Calculated properties

Calculations on CrLuPoO$_6$ (space group P$\bar{3}$1c, no. 163) with DFT (r2SCAN) yield a nearest-neighbour bond length d(Cr–O) of 1.95 Å, a nearest-neighbour bond length d(Po–O) of 2.09 Å and a nearest-neighbour bond length d(Lu–O) of 2.25 Å.

With hybrid DFT (HSE06), we obtain for NiBa$_2$P$_3$ (space group P2$_1$/c, no. 14) a calculated band-gap energy of 0.00 eV.

With DFT (r2SCAN), we obtain for In$_8$NiLa$_2$ (space group P4/mmm, no. 123) a bare intraband plasma frequency ħω_p of 4.53 eV, a minimum unscreened plasma energy over polarizations of 3.32 eV, an energy of the lowest-lying plasmon of 12.05 eV, a −ε$_1$/ε$_2$ at 633 nm of 0.40, a solar absorptance α$_s$ (opaque) of 32 % and a visible transmittance T$_{vis}$ at a film thickness of 10 nm of 18 %.

Calculations on YAsSe (space group P4/nmm) with DFT (r2SCAN) yield a hyperbolic bandwidth of 1.83 eV and an average interband ε₂ between 800 and 2500 nm of 10.

Calculations on Zn$_9$Cu$_3$Mg (space group C2/m, no. 12) with DFT (r2SCAN) yield a formation energy from the elements of -0.09 eV/atom.

With r2SCAN+rVV10, we obtain for GaYBaS$_4$ (space group P2$_1$/m, no. 11) an average Ba Bader charge of 1.53 e, an average Y Bader charge of 2.06 e, an average Ga Bader charge of 1.27 e and an average S Bader charge of -1.21 e.

Calculations on K$_6$H$_5$Cl (space group C2/m, no. 12) with DFT (r2SCAN) yield an effective hole mass along a direction tilted 4° from the normal to the a–b plane of 3.7 m0, a hole effective mass at 4° from the a axis of 6.2 m0 and a hole effective mass along [010] of 6.9 m0.

Calculations on Pr$_5$Si$_3$ (space group I4/mcm, no. 140) with DFT (r2SCAN) yield an ω$_p$ of 2.00 eV, a v$_F$,rms of 2.67 ×10⁵ m/s, a λ × ρ$_0$ of 35.1 ×10⁻¹⁶ Ω m², a lowest plasma frequency ω$_p$ of 1.71 eV, a largest principal plasma frequency of 2.13 eV and a product of resistivity and electron mean free path along the most favourable axis of 30.8 ×10⁻¹⁶ Ω m².

With DFT (r2SCAN), we obtain for Al$_4$Pt$_3$Ca$_2$Si (space group P$\bar{4}$m2, no. 115) a bare intraband plasma frequency ħω_p of 5.28 eV, a minimum unscreened plasma energy over polarizations of 3.11 eV, an energy of the lowest-lying plasmon of 14.62 eV, a −ε$_1$/ε$_2$ at 633 nm of 0.27, a solar absorptance α$_s$ (opaque) of 32 % and a visible transmittance T$_{vis}$ at a film thickness of 10 nm of 24 %.

Calculations on GaPO4 (space group P21) with DFT (r2SCAN) yield a 2p orbital population per O atom (occupied states) of 5.0 and a DOS-weighted average of E − E$_{VBM}$ over occupied O 2p states of -2.40 eV.

Calculations on SnFeCu$_6$S$_8$ (space group F$\bar{4}$3m, no. 216) with DFT (r2SCAN) yield a nearest-neighbour bond length d(Cu–S) of 2.26 Å, a nearest-neighbour bond length d(Fe–S) of 2.26 Å and a nearest-neighbour bond length d(Sn–S) of 2.41 Å.

With DFT (r2SCAN), we obtain for SrOHF (space group Pmn2$_1$, no. 31) a formation energy from the elements of -2.78 eV/atom.

Calculations on FrTl(SeO4)2 (space group R-3) with r2SCAN + spin-orbit coupling yield a valence-band spin splitting of 0.00 meV, a valence-band spin-splitting coefficient α of 0.00 eV Å, a spin-orbit-induced spin splitting in the conduction band of 0.00 meV and a conduction-band spin-splitting coefficient α of 0.00 eV Å.

Calculations on ZnLiI$_3$ (space group P$\bar{1}$, no. 2) with r2SCAN+rVV10 yield a V$_{zz}$(Li) of -0.062 ×10²¹ V/m², an EFG asymmetry (Li) of 0.48, a Li quadrupolar coupling magnitude of 0.060 MHz, a position of the highest-frequency peak in the lithium NQR spectrum of 0.031 MHz, a V$_{zz}$(Zn) of -3.83 ×10²¹ V/m² and an EFG asymmetry (Zn) of 0.54.

Calculations on CoAgCa$_2$N$_2$ (space group Pmmm, no. 47) with DFT (r2SCAN) yield a V$_{zz}$(Ag) of -24.0 ×10²¹ V/m², an EFG asymmetry (Ag) of 0.34, a V$_{zz}$(Ca) of 2.05 ×10²¹ V/m², an EFG asymmetry (Ca) of 0.46, a Ca quadrupolar coupling magnitude of 2.02 MHz and a position of the highest-frequency peak in the calcium NQR spectrum of 0.424 MHz.

Calculations on MgRuSn (space group Imma) with DFT (r2SCAN) yield a Ru quadrupolar coupling magnitude of 116 MHz, a position of the highest-frequency peak in the ruthenium NQR spectrum of 34.4 MHz, a V$_{zz}$(Sn) of 34.6 ×10²¹ V/m² and an EFG asymmetry (Sn) of 0.23.